Relaxed structures from a DFT study of interstitial N at the coincidence interface of Al3Sc(111) with N-terminated wurtzite AlN(000-1)

They can include metastable forms and reference structures, such as a clean host or a free molecule. Learned potentials proposed many of the starting structures, and made any amorphous part.

A periodic cell (Al133N53Sc27), relaxed in r2SCAN with the first 42 atoms held:
213
Lattice="11.5584 0 0 -5.7792 10.0099 0 0.4357 -1.8215 26.6868" pbc="T T T"
Al 9.463 2.091 21.524
N 1.896 -0.734 21.646
N 5.02 0.044 21.645
N 8.093 0.797 21.587
N -0.288 1.554 21.588
N 5.932 3.157 21.632
N -2.54 3.924 21.591
N 0.586 4.606 21.641
N 3.678 5.422 21.628
N -1.651 6.96 21.646
N 4.521 8.515 21.634
N 2.839 2.342 21.706
N 6.767 6.238 21.708
N 1.432 7.695 21.701
Al 0.093 -0.245 22.242
Al 3.24 0.523 22.241
Al 6.345 1.363 22.238
Al 4.173 3.673 22.249
Al -1.172 5.153 22.244
Al 1.919 5.875 22.246
Al 4.947 6.727 22.242
Al -3.413 7.491 22.241
Al -0.34 8.261 22.237
Al 8.54 -0.987 22.253
Al 1.031 2.829 22.266
Al 7.252 4.425 22.26
Al 2.216 -0.417 24.783
Al 5.123 -0.433 24.786
Al 5.075 4.538 24.823
Al 2.209 4.629 24.821
Al -2.12 7.066 24.789
Al 3.72 7.064 24.816
Al 8.05 -0.421 24.884
Al 10.939 -0.405 24.853
Al 6.552 2.018 24.858
Al 0.74 2.106 24.886
Sc 3.612 2.074 24.883
Al 7.989 4.525 24.888
Al -0.712 4.599 24.859
Sc 6.587 7.032 24.88
Sc 0.801 7.121 24.885
Sc 9.444 2.069 24.973
Al 3.231 2.223 0.535
Al 4.67 4.719 0.518
Al 1.768 4.757 0.537
Al 0.323 7.245 0.521
Al 6.102 7.216 0.536
Al -3.993 9.748 0.534
Al -1.12 9.739 0.533
Al 1.808 9.737 0.536
Al 4.686 9.745 0.518
Sc 6.125 2.198 0.575
Al 9.026 2.223 0.573
Sc 0.362 2.256 0.574
Al 7.543 4.719 0.572
Al -1.113 4.757 0.573
Sc -2.587 7.247 0.578
Sc 3.227 7.238 0.574
Al 0.338 0.571 2.916
Sc 3.221 0.569 2.912
Al 6.115 0.563 2.914
Sc 9.009 0.561 2.912
Al -1.109 3.079 2.935
Al 1.778 3.078 2.911
Al 4.668 3.064 2.916
Al 7.558 3.065 2.938
Al -2.565 5.576 2.938
Sc 0.334 5.588 2.912
Al 3.219 5.576 2.916
Sc 6.101 5.57 2.91
Al -4.009 8.075 2.917
Al -1.12 8.08 2.921
Al 1.781 8.078 2.916
Al 4.667 8.07 2.92
Al 1.765 1.417 5.274
Al 4.671 1.412 5.277
Al 7.562 1.397 5.287
Al 10.437 1.403 5.286
Al 0.331 3.936 5.281
Sc 3.213 3.915 5.263
Al 6.103 3.92 5.292
Sc 8.997 3.916 5.323
Al -1.111 6.419 5.294
Al 1.779 6.417 5.289
Al 4.664 6.412 5.291
Al 7.541 6.415 5.288
Al -2.562 8.914 5.286
Sc 0.334 8.918 5.267
Al 3.219 8.911 5.288
Sc 6.111 8.912 5.275
Al 4.604 -0.254 7.646
Al 10.412 -0.223 7.622
Al 3.234 2.205 7.631
Sc 6.149 2.219 7.647
Sc 0.309 2.325 7.614
Al 4.677 4.722 7.646
Al 0.315 7.226 7.636
Al 7.515 -0.288 7.671
Al 1.78 -0.196 7.693
Al 8.987 2.248 7.688
Al 1.812 4.731 7.673
Al 7.544 4.746 7.695
Al -1.128 4.761 7.711
Sc -2.614 7.229 7.655
Sc 3.227 7.243 7.679
Al 6.095 7.271 7.662
Al 0.268 0.714 9.802
Al -1.161 8.092 9.844
Al 4.687 2.894 9.894
Al 5.911 0.41 10.016
Al 2.007 2.952 10.022
Al 3.3 5.522 10.03
Al 1.716 8.016 10.003
Al 4.67 8.168 10.033
Al -4.075 8.336 9.991
Sc 8.849 0.572 10.091
Al -1.158 3.085 10.098
Al 7.554 3.09 10.099
Sc 0.396 5.48 10.107
Sc 6.147 5.634 10.075
Al -2.564 5.639 10.187
N -3.733 8.917 11.793
Sc 3.26 0.554 11.971
Sc 0.11 -0.46 12.27
Al 6.439 1.557 12.342
Al 0.766 2.745 12.344
Sc 3.836 3.853 12.291
Sc 0.063 8.393 12.265
Al 9.356 2.207 12.444
Al 7.405 4.385 12.438
Al -1.265 4.925 12.44
Al 1.962 6.204 12.431
Al 4.796 6.648 12.439
Al -3.448 7.194 12.403
Al 2.96 8.867 12.44
N 3.252 0.544 14.188
N 6.381 1.325 14.293
N 0.991 2.851 14.294
N -3.419 7.409 14.302
N -0.312 8.251 14.328
N 8.59 -0.984 14.399
N 0.134 -0.245 14.378
N 9.457 2.067 14.375
N 4.106 3.63 14.353
N 7.234 4.393 14.365
N -1.193 5.148 14.357
N 1.905 5.931 14.373
N 5.016 6.696 14.389
Al 1.946 -0.753 14.792
Al 5.008 0.049 14.805
Al 2.784 2.309 14.807
Al 5.886 3.118 14.843
Al -1.628 6.953 14.846
Al 8.136 0.796 14.888
Al -0.324 1.548 14.869
Al -2.54 3.869 14.878
Al 0.585 4.646 14.856
Al 3.676 5.425 14.898
Al 6.783 6.178 14.88
Al 1.468 7.733 14.875
Al 4.58 8.489 14.898
N 1.934 -0.752 16.72
N 5.012 0.042 16.724
N 2.789 2.319 16.722
N 8.128 0.808 16.813
N -0.322 1.571 16.798
N 5.902 3.113 16.752
N -2.538 3.872 16.807
N 0.581 4.638 16.762
N 3.679 5.418 16.794
N 6.796 6.197 16.773
N -1.647 6.96 16.753
N 1.453 7.726 16.772
N 4.571 8.49 16.794
Al 8.568 -1.015 17.298
Al 0.149 -0.25 17.265
Al 3.239 0.539 17.285
Al 6.328 1.323 17.285
Al 9.465 2.083 17.341
Al 1.038 2.851 17.289
Al 4.117 3.61 17.281
Al 7.224 4.404 17.291
Al -1.189 5.172 17.285
Al 1.9 5.932 17.307
Al 5.019 6.698 17.315
Al -3.421 7.47 17.295
Al -0.32 8.254 17.282
N 8.548 -1.026 19.198
N 0.143 -0.255 19.173
N 3.235 0.544 19.196
N 6.317 1.325 19.183
N 1.06 2.849 19.19
N 4.128 3.619 19.192
N 7.219 4.431 19.193
N -1.183 5.187 19.185
N 1.897 5.928 19.208
N 5.012 6.706 19.214
N -3.427 7.472 19.204
N -0.32 8.255 19.197
N 9.465 2.086 19.336
Al 1.913 -0.747 19.744
Al 5.004 0.034 19.743
Al 8.046 0.734 19.682
Al -0.211 1.534 19.682
Al 5.904 3.132 19.74
Al -2.563 3.99 19.684
Al 0.585 4.636 19.747
Al 3.679 5.417 19.734
Al -1.645 6.974 19.742
Al 4.556 8.498 19.737
Al 2.828 2.34 19.772
Al 6.777 6.221 19.773
Al 1.44 7.704 19.767

A periodic cell (Al133N53Sc27), relaxed in r2SCAN with the first 42 atoms held:
213
Lattice="11.5584 0 0 -5.7792 10.0099 0 0.4357 -1.8215 26.6868" pbc="T T T"
Al 9.463 2.091 21.524
N 1.896 -0.734 21.646
N 5.02 0.044 21.645
N 8.093 0.797 21.587
N -0.288 1.554 21.588
N 5.932 3.157 21.632
N -2.54 3.924 21.591
N 0.586 4.606 21.641
N 3.678 5.422 21.628
N -1.651 6.96 21.646
N 4.521 8.515 21.634
N 2.839 2.342 21.706
N 6.767 6.238 21.708
N 1.432 7.695 21.701
Al 0.093 -0.245 22.242
Al 3.24 0.523 22.241
Al 6.345 1.363 22.238
Al 4.173 3.673 22.249
Al -1.172 5.153 22.244
Al 1.919 5.875 22.246
Al 4.947 6.727 22.242
Al -3.413 7.491 22.241
Al -0.34 8.261 22.237
Al 8.54 -0.987 22.253
Al 1.031 2.829 22.266
Al 7.252 4.425 22.26
Al 2.216 -0.417 24.783
Al 5.123 -0.433 24.786
Al 5.075 4.538 24.823
Al 2.209 4.629 24.821
Al -2.12 7.066 24.789
Al 3.72 7.064 24.816
Al 8.05 -0.421 24.884
Al 10.939 -0.405 24.853
Al 6.552 2.018 24.858
Al 0.74 2.106 24.886
Sc 3.612 2.074 24.883
Al 7.989 4.525 24.888
Al -0.712 4.599 24.859
Sc 6.587 7.032 24.88
Sc 0.801 7.121 24.885
Sc 9.444 2.069 24.973
Al 3.239 2.225 0.536
Al 4.678 4.721 0.519
Al 1.776 4.759 0.536
Al 0.332 7.246 0.519
Al 6.11 7.218 0.538
Al -1.111 9.741 0.535
Al 1.816 9.739 0.536
Al 4.696 9.747 0.519
Al -3.984 9.75 0.535
Sc 6.133 2.2 0.573
Al 9.036 2.223 0.572
Sc 0.371 2.258 0.578
Al 7.551 4.722 0.573
Al -1.104 4.758 0.573
Sc -2.578 7.249 0.579
Sc 3.236 7.24 0.575
Al 0.355 0.578 2.923
Sc 3.237 0.575 2.914
Al 6.132 0.567 2.912
Sc 9.029 0.563 2.912
Al -1.089 3.079 2.939
Al 1.795 3.081 2.917
Al 4.682 3.069 2.915
Al 7.577 3.068 2.933
Al -2.547 5.579 2.94
Sc 0.35 5.587 2.909
Al 3.233 5.581 2.921
Sc 6.117 5.575 2.912
Al -3.993 8.08 2.917
Al -1.104 8.083 2.919
Al 1.799 8.08 2.918
Al 4.683 8.076 2.918
Al 1.791 1.417 5.292
Al 4.694 1.413 5.275
Al 7.596 1.397 5.277
Al 10.468 1.406 5.3
Al 0.359 3.926 5.292
Sc 3.237 3.914 5.273
Al 6.128 3.924 5.282
Sc 9.023 3.915 5.321
Al -1.085 6.419 5.291
Al 1.793 6.418 5.293
Al 4.678 6.424 5.287
Al 7.561 6.418 5.291
Al -2.541 8.914 5.28
Sc 0.357 8.921 5.267
Al 3.242 8.914 5.292
Sc 6.129 8.917 5.274
Al 4.638 -0.248 7.633
Al 10.454 -0.224 7.65
Sc 6.204 2.224 7.599
Al 4.733 4.768 7.613
Al 0.32 7.253 7.641
Al 7.538 -0.279 7.671
Al 1.826 -0.199 7.666
Al 3.284 2.216 7.695
Sc 0.36 2.309 7.671
Al 9.034 2.25 7.702
Al -1.093 4.759 7.695
Al 1.824 4.753 7.659
Al 7.583 4.757 7.686
Sc -2.585 7.231 7.656
Sc 3.234 7.253 7.69
Al 6.125 7.303 7.679
Al 4.837 3.088 9.772
Al 0.364 0.641 9.887
Al -1.284 8.169 9.909
Al 5.891 0.455 10.024
Al 2.056 3.048 10.016
Sc 0.369 5.549 10.049
Al 1.699 8.058 10.02
Al 4.661 8.186 10.029
Al -4.045 8.347 10.022
Sc 8.87 0.571 10.092
Al 7.594 3.105 10.071
Al 3.309 5.547 10.057
Al -2.528 5.578 10.132
Sc 6.208 5.709 10.09
Al -1.064 3.072 10.173
N 2.455 2.434 11.789
Sc 3.206 0.527 11.974
Sc 11.592 -0.562 12.313
Al 6.41 1.595 12.35
Sc 3.957 3.768 12.271
Al -3.282 7.301 12.317
Sc 0.014 8.4 12.286
Al 9.326 2.199 12.449
Al 0.731 2.672 12.427
Al 7.397 4.396 12.434
Al -1.248 4.96 12.421
Al 1.925 6.191 12.419
Al 4.786 6.665 12.42
Al 2.96 8.859 12.44
N 3.231 0.525 14.19
N 6.364 1.321 14.302
N 0.957 2.834 14.331
N -1.201 5.152 14.347
N -3.432 7.438 14.258
N -0.314 8.253 14.346
N 0.118 -0.254 14.387
N 9.437 2.063 14.379
N 4.101 3.627 14.366
N 7.233 4.404 14.363
N 1.895 5.918 14.363
N 4.998 6.681 14.368
N 2.785 9.017 14.4
Al 1.93 -0.753 14.811
Al 4.992 0.048 14.813
Al 2.77 2.306 14.797
Al 5.884 3.122 14.846
Al 6.779 6.191 14.85
Al -1.641 6.96 14.832
Al 8.116 0.79 14.89
Al -0.351 1.538 14.889
Al -2.547 3.872 14.873
Al 0.57 4.639 14.863
Al 3.662 5.411 14.899
Al 1.456 7.721 14.881
Al 4.553 8.474 14.896
N 1.922 -0.755 16.729
N 5.001 0.042 16.731
N 2.781 2.315 16.72
N -1.662 6.959 16.743
N 8.118 0.804 16.816
N -0.338 1.563 16.811
N 5.899 3.114 16.754
N -2.544 3.872 16.804
N 0.571 4.639 16.766
N 3.67 5.416 16.795
N 6.79 6.203 16.754
N 1.444 7.719 16.776
N 4.558 8.483 16.79
Al 8.556 -1.02 17.3
Al 0.135 -0.256 17.27
Al 3.23 0.54 17.289
Al 6.32 1.323 17.287
Al 9.452 2.082 17.345
Al 1.029 2.847 17.285
Al 4.11 3.607 17.277
Al 7.218 4.41 17.284
Al -1.198 5.173 17.284
Al 1.892 5.928 17.312
Al 5.013 6.694 17.312
Al -3.431 7.468 17.298
Al -0.331 8.251 17.278
N 8.543 -1.028 19.199
N 0.136 -0.26 19.176
N 3.228 0.543 19.199
N 6.312 1.325 19.184
N 1.055 2.848 19.188
N 4.124 3.617 19.19
N 7.215 4.433 19.188
N -1.189 5.187 19.184
N 1.893 5.926 19.212
N 5.009 6.704 19.212
N -3.432 7.47 19.205
N -0.326 8.253 19.195
N 9.458 2.087 19.338
Al 1.908 -0.749 19.744
Al 4.999 0.033 19.743
Al 8.041 0.734 19.683
Al -0.216 1.532 19.679
Al 5.901 3.133 19.738
Al -2.568 3.991 19.684
Al 0.58 4.633 19.746
Al 3.676 5.414 19.733
Al -1.65 6.973 19.743
Al 4.551 8.495 19.739
Al 2.823 2.34 19.772
Al 6.772 6.22 19.775
Al 1.435 7.702 19.767

A periodic cell (Al133N53Sc27), relaxed in r2SCAN with the first 42 atoms held:
213
Lattice="11.5584 0 0 -5.7792 10.0099 0 0.4357 -1.8215 26.6868" pbc="T T T"
Al 9.463 2.091 21.524
N 1.896 -0.734 21.646
N 5.02 0.044 21.645
N 8.093 0.797 21.587
N -0.288 1.554 21.588
N 5.932 3.157 21.632
N -2.54 3.924 21.591
N 0.586 4.606 21.641
N 3.678 5.422 21.628
N -1.651 6.96 21.646
N 4.521 8.515 21.634
N 2.839 2.342 21.706
N 6.767 6.238 21.708
N 1.432 7.695 21.701
Al 0.093 -0.245 22.242
Al 3.24 0.523 22.241
Al 6.345 1.363 22.238
Al 4.173 3.673 22.249
Al -1.172 5.153 22.244
Al 1.919 5.875 22.246
Al 4.947 6.727 22.242
Al -3.413 7.491 22.241
Al -0.34 8.261 22.237
Al 8.54 -0.987 22.253
Al 1.031 2.829 22.266
Al 7.252 4.425 22.26
Al 2.216 -0.417 24.783
Al 5.123 -0.433 24.786
Al 5.075 4.538 24.823
Al 2.209 4.629 24.821
Al -2.12 7.066 24.789
Al 3.72 7.064 24.816
Al 8.05 -0.421 24.884
Al 10.939 -0.405 24.853
Al 6.552 2.018 24.858
Al 0.74 2.106 24.886
Sc 3.612 2.074 24.883
Al 7.989 4.525 24.888
Al -0.712 4.599 24.859
Sc 6.587 7.032 24.88
Sc 0.801 7.121 24.885
Sc 9.444 2.069 24.973
Al 3.238 2.227 0.537
Al 4.676 4.721 0.521
Al 1.776 4.759 0.538
Al 0.331 7.247 0.522
Al 6.11 7.218 0.539
Al -1.113 9.743 0.534
Al 1.815 9.74 0.537
Al 4.695 9.747 0.521
Al -3.985 9.751 0.535
Sc 6.133 2.202 0.575
Al 9.034 2.224 0.575
Sc 0.368 2.259 0.579
Al 7.55 4.723 0.575
Al -1.107 4.758 0.576
Sc -2.579 7.249 0.579
Sc 3.235 7.241 0.576
Al 0.351 0.578 2.924
Sc 3.235 0.576 2.916
Al 6.13 0.57 2.915
Sc 9.024 0.565 2.914
Al -1.094 3.081 2.946
Al 1.794 3.083 2.916
Al 4.684 3.07 2.918
Al 7.573 3.071 2.944
Al -2.551 5.581 2.945
Sc 0.349 5.591 2.913
Al 3.233 5.582 2.919
Sc 6.115 5.575 2.915
Al -3.994 8.082 2.918
Al -1.108 8.083 2.92
Al 1.796 8.083 2.918
Al 4.681 8.078 2.921
Al 1.786 1.424 5.287
Al 4.694 1.421 5.283
Al 7.582 1.406 5.294
Al 10.46 1.408 5.304
Al 0.351 3.931 5.298
Sc 3.24 3.922 5.264
Al 6.128 3.921 5.298
Sc 9.017 3.918 5.348
Al -1.097 6.425 5.288
Al 1.794 6.424 5.292
Al 4.678 6.423 5.294
Al 7.558 6.416 5.296
Al -2.545 8.923 5.285
Sc 0.352 8.926 5.264
Al 3.241 8.923 5.298
Sc 6.127 8.921 5.279
Al 4.635 -0.241 7.642
Al 3.274 2.218 7.64
Al 4.709 4.74 7.648
Al 0.321 7.262 7.627
Al 7.535 -0.273 7.668
Al 1.817 -0.187 7.666
Al 10.472 -0.228 7.669
Sc 6.183 2.231 7.656
Al 9.018 2.231 7.706
Sc 0.352 2.309 7.671
Al 1.848 4.735 7.656
Al -1.099 4.763 7.702
Al 7.578 4.754 7.723
Sc -2.593 7.243 7.651
Sc 3.231 7.254 7.687
Al 6.118 7.298 7.677
Al 4.719 2.955 9.889
Al -1.251 8.171 9.875
Al 5.918 0.432 10.026
Al 0.414 0.714 9.979
Al 2.059 3.002 9.985
Al 3.314 5.542 10.047
Sc 0.423 5.561 9.992
Al 1.704 8.057 10.012
Al 4.67 8.145 10.044
Al -4.054 8.347 10.016
Sc 8.893 0.537 10.077
Al -1.165 3.106 10.09
Al -2.53 5.64 10.144
Sc 6.175 5.695 10.06
Al 7.602 3.099 10.156
Sc 3.193 0.531 11.978
N -0.803 3.374 11.96
Sc 0.106 -0.659 12.322
Sc 3.792 3.796 12.322
Al -3.13 7.405 12.312
Sc -0.009 8.396 12.29
Al 6.253 1.624 12.37
Al 9.578 1.944 12.404
Al 0.873 2.625 12.385
Al 6.778 4.347 12.403
Al -1.009 5.197 12.419
Al 1.908 6.198 12.417
Al 4.745 6.572 12.415
Al 2.971 8.836 12.429
N 3.234 0.532 14.175
N 6.359 1.309 14.306
N 9.442 2.063 14.313
N 0.987 2.818 14.317
N 7.235 4.395 14.279
N -1.207 5.161 14.318
N -3.426 7.445 14.252
N 0.123 -0.264 14.389
N 4.073 3.622 14.394
N 1.888 5.915 14.374
N 5.006 6.685 14.365
N -0.307 8.255 14.361
N 2.794 9.017 14.387
Al 1.935 -0.753 14.813
Al 4.996 0.043 14.816
Al 2.77 2.293 14.833
Al 5.87 3.11 14.826
Al -2.55 3.87 14.837
Al 6.793 6.194 14.827
Al -1.639 6.966 14.834
Al 8.117 0.792 14.869
Al -0.336 1.531 14.88
Al 0.574 4.624 14.864
Al 3.659 5.418 14.901
Al 1.461 7.723 14.878
Al 4.557 8.472 14.898
N 1.926 -0.755 16.729
N 4.999 0.042 16.732
N 2.782 2.307 16.739
N 5.903 3.117 16.739
N 6.797 6.194 16.735
N -1.659 6.956 16.743
N 8.124 0.807 16.797
N -0.34 1.565 16.798
N -2.548 3.869 16.767
N 0.568 4.631 16.762
N 3.672 5.418 16.796
N 1.449 7.72 16.775
N 4.561 8.482 16.79
Al 8.559 -1.017 17.297
Al 0.136 -0.257 17.266
Al 3.233 0.534 17.302
Al 6.324 1.324 17.277
Al 9.451 2.083 17.338
Al 1.027 2.844 17.291
Al 4.114 3.608 17.274
Al 7.22 4.407 17.279
Al -1.202 5.17 17.278
Al 1.893 5.929 17.308
Al 5.018 6.691 17.307
Al -3.429 7.464 17.294
Al -0.328 8.25 17.276
N 8.544 -1.026 19.196
N 0.137 -0.258 19.172
N 3.23 0.54 19.205
N 6.314 1.325 19.176
N 1.054 2.847 19.189
N 4.127 3.617 19.187
N 7.218 4.431 19.181
N -1.192 5.183 19.177
N 1.892 5.924 19.208
N 5.013 6.704 19.207
N -3.433 7.468 19.201
N -0.325 8.251 19.193
N 9.458 2.089 19.329
Al 1.908 -0.751 19.746
Al 5.002 0.031 19.744
Al 8.041 0.734 19.683
Al -0.216 1.532 19.683
Al 5.902 3.131 19.738
Al -2.568 3.991 19.688
Al 0.579 4.633 19.747
Al 3.677 5.414 19.732
Al -1.65 6.972 19.742
Al 4.552 8.495 19.738
Al 2.825 2.339 19.773
Al 6.774 6.219 19.776
Al 1.436 7.702 19.767

A periodic cell (Al133N53Sc27), relaxed in r2SCAN with the first 42 atoms held:
213
Lattice="11.5584 0 0 -5.7792 10.0099 0 0.4357 -1.8215 26.6868" pbc="T T T"
Al 9.463 2.091 21.524
N 1.896 -0.734 21.646
N 5.02 0.044 21.645
N 8.093 0.797 21.587
N -0.288 1.554 21.588
N 5.932 3.157 21.632
N -2.54 3.924 21.591
N 0.586 4.606 21.641
N 3.678 5.422 21.628
N -1.651 6.96 21.646
N 4.521 8.515 21.634
N 2.839 2.342 21.706
N 6.767 6.238 21.708
N 1.432 7.695 21.701
Al 0.093 -0.245 22.242
Al 3.24 0.523 22.241
Al 6.345 1.363 22.238
Al 4.173 3.673 22.249
Al -1.172 5.153 22.244
Al 1.919 5.875 22.246
Al 4.947 6.727 22.242
Al -3.413 7.491 22.241
Al -0.34 8.261 22.237
Al 8.54 -0.987 22.253
Al 1.031 2.829 22.266
Al 7.252 4.425 22.26
Al 2.216 -0.417 24.783
Al 5.123 -0.433 24.786
Al 5.075 4.538 24.823
Al 2.209 4.629 24.821
Al -2.12 7.066 24.789
Al 3.72 7.064 24.816
Al 8.05 -0.421 24.884
Al 10.939 -0.405 24.853
Al 6.552 2.018 24.858
Al 0.74 2.106 24.886
Sc 3.612 2.074 24.883
Al 7.989 4.525 24.888
Al -0.712 4.599 24.859
Sc 6.587 7.032 24.88
Sc 0.801 7.121 24.885
Sc 9.444 2.069 24.973
Al 3.224 2.213 0.534
Al 1.763 4.746 0.538
Al 4.663 4.709 0.522
Al 0.318 7.236 0.522
Al 6.096 7.206 0.537
Al -3.999 9.738 0.536
Al -1.126 9.729 0.535
Al 1.801 9.728 0.538
Al 4.68 9.735 0.52
Sc 0.355 2.246 0.577
Sc 6.118 2.188 0.575
Al 9.02 2.212 0.574
Al -1.118 4.746 0.576
Al 7.536 4.709 0.574
Sc -2.592 7.235 0.581
Sc 3.22 7.228 0.576
Al 6.104 0.545 2.917
Sc 8.998 0.542 2.915
Al 0.325 0.556 2.919
Sc 3.21 0.55 2.916
Al 4.66 3.044 2.919
Al 7.546 3.046 2.942
Al -1.119 3.057 2.945
Al 1.768 3.06 2.914
Al -2.575 5.557 2.947
Sc 0.324 5.567 2.914
Al 3.208 5.559 2.918
Sc 6.089 5.553 2.913
Al -4.02 8.058 2.916
Al -1.13 8.06 2.923
Al 1.769 8.06 2.921
Al 4.654 8.054 2.918
Al 1.747 1.389 5.283
Al 4.65 1.379 5.284
Al 7.548 1.371 5.294
Al 10.423 1.381 5.3
Al 0.315 3.897 5.295
Sc 3.199 3.886 5.263
Al 6.088 3.882 5.287
Sc 8.982 3.885 5.347
Al -1.125 6.389 5.301
Al 1.756 6.389 5.299
Al 4.644 6.387 5.291
Al 7.524 6.383 5.298
Al -2.581 8.881 5.286
Sc 0.316 8.889 5.277
Al 3.203 8.885 5.294
Sc 6.087 8.889 5.266
Al 1.766 -0.236 7.642
Al 3.214 2.169 7.64
Sc 6.127 2.175 7.645
Al 4.656 4.691 7.629
Al 4.578 -0.299 7.663
Al 7.503 -0.319 7.676
Al 10.423 -0.258 7.652
Al 8.975 2.218 7.723
Sc 0.299 2.272 7.659
Al -1.115 4.727 7.703
Al 1.794 4.695 7.667
Al 7.528 4.708 7.703
Sc -2.631 7.195 7.669
Al 0.287 7.217 7.664
Sc 3.205 7.213 7.686
Al 6.079 7.276 7.658
Al 0.398 0.641 9.897
Al 4.65 2.876 9.866
Al 5.899 0.364 10.016
Al 1.991 2.945 10.03
Al 3.277 5.489 10.013
Sc 6.083 5.633 9.998
Al -1.285 8.044 9.973
Al 1.717 8.014 10.037
Al 4.646 8.144 10.05
Al -4.088 8.329 9.981
Sc 8.858 0.533 10.065
Al 7.476 3.026 10.134
Al -2.561 5.475 10.076
Sc 0.41 5.47 10.073
Al -1.163 3.064 10.167
N -2.989 5.643 11.942
Sc 3.277 0.531 11.98
Sc 0.144 -0.59 12.335
Al 6.271 1.614 12.33
Sc 3.854 3.828 12.291
Sc 0.067 8.456 12.305
Al 9.734 1.712 12.415
Al 0.799 2.595 12.372
Al 7.099 4.548 12.418
Al -1.161 5.329 12.391
Al 1.973 6.199 12.418
Al 4.781 6.595 12.418
Al -3.18 7.469 12.366
Al 3.039 8.869 12.427
N 3.251 0.553 14.176
N 6.381 1.343 14.28
N 9.466 2.084 14.293
N 1.012 2.862 14.303
N 7.242 4.408 14.317
N -1.187 5.161 14.299
N -3.397 7.482 14.293
N 8.589 -0.978 14.387
N 0.154 -0.257 14.417
N 4.109 3.643 14.364
N 1.903 5.945 14.366
N 5.035 6.708 14.376
N -0.286 8.273 14.363
Al 1.96 -0.73 14.839
Al 5.015 0.068 14.81
Al 2.794 2.325 14.813
Al 5.894 3.136 14.835
Al -2.531 3.881 14.838
Al 0.588 4.652 14.842
Al 8.133 0.815 14.858
Al -0.304 1.554 14.852
Al 3.681 5.438 14.885
Al 6.813 6.219 14.858
Al -1.614 6.983 14.852
Al 1.482 7.741 14.89
Al 4.58 8.49 14.902
N 1.945 -0.736 16.748
N 5.017 0.058 16.727
N 2.797 2.327 16.726
N 5.913 3.128 16.744
N 8.137 0.823 16.788
N -0.323 1.582 16.784
N -2.531 3.879 16.767
N 0.581 4.649 16.75
N 3.685 5.43 16.785
N 6.812 6.21 16.755
N -1.64 6.965 16.751
N 1.463 7.734 16.78
N 4.572 8.496 16.795
Al 8.573 -1.002 17.297
Al 0.148 -0.238 17.261
Al 3.249 0.555 17.302
Al 6.338 1.338 17.28
Al 9.469 2.094 17.334
Al 1.04 2.86 17.281
Al 4.125 3.623 17.275
Al 7.235 4.416 17.281
Al -1.184 5.176 17.281
Al 1.905 5.938 17.305
Al 5.026 6.704 17.309
Al -3.413 7.479 17.302
Al -0.313 8.264 17.279
N 8.55 -1.017 19.195
N 0.144 -0.248 19.171
N 3.24 0.552 19.205
N 6.322 1.332 19.177
N 1.062 2.855 19.184
N 4.134 3.625 19.187
N 7.227 4.437 19.183
N -1.183 5.189 19.179
N 1.9 5.931 19.206
N 5.018 6.71 19.209
N -3.424 7.476 19.206
N -0.318 8.26 19.194
N 9.466 2.094 19.327
Al 1.914 -0.741 19.744
Al 5.009 0.039 19.745
Al 8.048 0.74 19.684
Al -0.209 1.54 19.682
Al 5.909 3.138 19.738
Al -2.56 3.995 19.688
Al 0.587 4.638 19.747
Al 3.683 5.421 19.734
Al -1.642 6.978 19.743
Al 4.559 8.503 19.737
Al 2.831 2.348 19.774
Al 6.78 6.225 19.775
Al 1.443 7.708 19.766
